Computed values

Calculations on a (1 1 0)-oriented surface of LiO2Ti [P4/mmm, #123] (4.2 Å thick film) with PBEsol yield a work function of 2.2 eV.
Calculations on a (0 1 0)-oriented surface of ordered CGe0.5Si2.5 [Cm, #8] (3.5 Å thick film) with PBE yield a work function of 4.8 eV.
In experiments on MoO2 (P21/c), the work function is 5.9 eV (photoemission spectroscopy). Calculations on the (001) surface of rutile MoO2 [P42/mnm] (4.7 Å film) with PBEsol yield a work function of 3.2 eV.
Calculations on a (100) film of PtZnAl4 (about 9 Å thick, with Tl for the outermost Al) with RPBE yield a work function of 3.8 eV.
With PBE, we obtain for a (0 0 1)-oriented surface of CuNi3Sn2 [Immm, #71] (12.8 Å thick film) a work function of 4.4 eV.
With r²SCAN+rVV10+SOC, we obtain for a (10-10)-oriented surface of AuCuSn2 [P-3m1, #164] (7.3 Å thick film) a work function of 4.4 eV.
With AM05, we obtain for the (11-20) surface of CaMg [R-3m] (7.4 Å film) a work function of 1.7 eV.
Calculations on a (0 1 0)-oriented surface of AgSe [C2/c, #15] (8.2 Å thick film) with PBEsol yield a work function of 5.1 eV.
Calculations on a (0 1 0)-oriented surface of GeN4Sn2 [P21/m, #11] (5.0 Å thick film) with vdW-DF-cx yield a work function of 5.6 eV.
Calculations on a (0 0 1)-oriented surface of ordered W0.5Mo0.5 [P21/m, #11] (15.4 Å thick film) with PBEsol yield a work function of 4.4 eV.
With r²SCAN+SOC, we obtain for a sheet of YBr [P-3m1] (3 layers) a work function of 4.5 eV.
Calculations on a (11-20)-oriented surface of NRe3 [P-6m2, #187] (8.4 Å thick film) with r2SCAN yield a work function of 4.8 eV.
Calculations on a (10-11)-oriented surface of GeSb2Te4 (GST-124) [R-3m, #166] (3.8 Å thick film) with LDA yield a work function of 5.1 eV.
Experimentally, TaC (Fm-3m) has a work function of 3.8 eV. With optB88-vdW, we obtain for a (1 1 0)-oriented surface of rock-salt tantalum monocarbide [Fm-3m, #225] (9.4 Å thick film) a work function of 4.3 eV.
With PBE, we obtain for the (100) surface of WP2 [C2/m] (7.4 Å film) a work function of 4.7 eV.
Calculations on the (010) surface of HfGe2 [Cmcm] (14.7 Å film) with PBE yield a work function of 4.1 eV.